First-principles data

1. CaZn2Ge2 in C2/m: HSE06 density of electronic states g(E) within roughly 0.2 eV on either side of the Fermi level 0.104 states/eV per atom
2. B2Fe2In in Cmmm: r²SCAN+SOC (remark: not the ground state) density of electronic states g(E) within roughly 0.2 eV on either side of the Fermi level 0.275 states/eV per atom, maximum site-projected spin moment 1.593 Bohr magnetons, largest absolute orbital contribution to an atom's magnetic moment 0.013 Bohr magnetons
3. GeMg3N in Pm-3m: AM05 density of electronic states g(E) within roughly 0.2 eV on either side of the Fermi level 0.564 states/eV per atom
4. Mg6Au2Pd in P-3m1: LDA density of electronic states g(E) within roughly 0.2 eV on either side of the Fermi level 0.304 states/eV per atom
5. Mo3Ir in Pm-3n, at 5 GPa: HSEsol density of electronic states g(E) within roughly 0.2 eV on either side of the Fermi level 0.792 states/eV per atom
6. Al6CuRu in Fm-3m: PBEsol (remark: doubtful) density of electronic states g(E) within roughly 0.2 eV on either side of the Fermi level 0.422 states/eV per atom
7. Ge3SiTa2 in P3m1: PBEsol density of electronic states g(E) within roughly 0.2 eV on either side of the Fermi level 0.801 states/eV per atom
8. C4Ta3Zr in Cmmm: PBEsol density of electronic states g(E) within roughly 0.2 eV on either side of the Fermi level 0.297 states/eV per atom